DFT results

Task: estimate the rev-vdW-DF2 result for C2 Ge2 Si3 Sn1 (Pm) (under 5 GPa pressure).
Answer: calculated energy band gap 0.00 eV

Q: What does PBE0 give for Bi2 O6 Pb1 Ti1 (R3) (under biaxial strain of +2% in the (0001) plane, other dimensions fixed)?
A: The calculated energy band gap is 3.77 eV.

Task: estimate the HSE result for Fe3 Ga1 O6 (R3).
Answer: calculated energy band gap 3.29 eV

Task: estimate the GW (G0W0 from PBE) result for CaH$_{2}$ (calcium hydride) (P4$_{2}$/mnm) (under 16 GPa pressure).
Answer: calculated energy band gap 3.49 eV